Simulation summary

H-loss step CHNH* → HCN* + H* on the ScSi(010) slab (Sc/Si-terminated, bulk cell edges c < a < b) by RPBE//rev-vdW-DF2 → forward barrier E$_a$,fwd, referenced to the adsorbed reactant 1.34 eV
(OH + H)/Si(100)-(2×1) (one pair per dimer, all OH on one side of the row), N atom (in C12H33HfN4; bonded to H, 2 C and Hf) of reacted Hf(NEtMe)4 (turned into C12H33HfN4 (with H from the slab, on O)), coverage = 0.42/nm2 by HSE06 ΔSCF on r2SCAN+rVV10 geometries (remark: its lab check passed, but had no case like this; other products may be lower) → N 1s core-level binding energy (CLBE, from the surface's pre-adsorption vacuum level, aligned to one measured peak) 404.46 eV
wurtzite ZnO(10-10) (initially clean) at a coverage of 3.0 HF/nm², surface area of 1.34 nm² per cell by r2SCAN+rVV10 (remark: from a provisional projection) → average F–Zn ICOHP of added F bonded to 1 Zn -2.09 eV, ⟨ICOBI⟩(F–Zn), added F, CN_Zn = 1 0.25
gas-phase reaction MoOBr3 + H2 → Mo(O)HBr2 + HBr by PBE0-D3(BJ) (remark: not checked against measurements) → ΔH(298 K) of reaction 91.3 kJ mol⁻¹, ΔS$_{rxn}$ at 298 K and 1 bar 29 J/(mol K)
glassy InGaZnO$_4$, O atom (neighbours Ga at 1.78 Å (which has 4 O), In at 2.07 Å (6 O), In at 2.36 Å (6 O); 2.98 Å from the defect) at an O vacancy holding two H (charge 0; as two H on metals; the missing O was bonded to 2 In and 1 Zn; nearest metals In at 2.0 Å, In at 2.4 Å, Zn at 3.2 Å, Ga at 3.3 Å and Ga at 3.6 Å) by r2SCAN (remark: such values missed their lab check; a learned potential made the glass) → ¹⁷O quadrupolar coupling constant C_Q 4.62 MHz, η (EFG) 0.80
(101) surface of α-cristobalite SiO$_2$ with 4.9 Q³ silanols/nm², band of the antisymmetric deformation of CH3 bonded to C (2 modes per cell) at the reacting site after the step O-H* + Ru(EtCp)(dmpd) → O-Ru(EtCp)* + Hdmpd (dmpd = 2,4-dimethylpentadienyl), in-plane cell area of 1.6 nm² by rev-vdW-DF2 (remark: not checked against measurements; the product may have lower forms) → absolute IR intensity A per cell (E-field perpendicular to the surface) 0.7 km/mol
short-circuited Al(001)/PbZr$_{0.5}$Ti$_{0.5}$O$_3$(001)/Al(001) capacitor with a tetragonal P4mm film, 17 cation planes thick, ending in (Zr,Ti)O2, ordered alloy, fcc Al strained to fit the film, abrupt single-domain model by PBEsol with a finer k-mesh on r2SCAN+rVV10 geometries (remark: the same calculation in r2SCAN+rVV10 missed its lab check; carriers spilled into the film in r2SCAN+rVV10, so barriers and fields reflect a pinned band edge, not the interface; includes any change in the interface's bonding) → n-type SBH difference between polarization states (away from minus toward the electrode) -0.62 eV
p(2×2)-O/Ir(111) (0.25 ML, fcc hollow), N atom (bonded to 2 C, and to Ir of the surface) of intact adsorbed pyridine, coverage = 0.98/nm2 by r2SCAN ΔSCF on r2SCAN+rVV10 geometries (remark: its lab check passed, but had no case like this; at best metastable, as a reacted form is lower) → binding energy of the N 1s photoemission line (zero at the Fermi level, calibrated using one measured line) 399.40 eV